Calculated properties

* Mg2SnGeN4 in Pc, +2% axial strain along [001] at fixed cross-section: DFT-PBE average electron effective mass 0.20 mₑ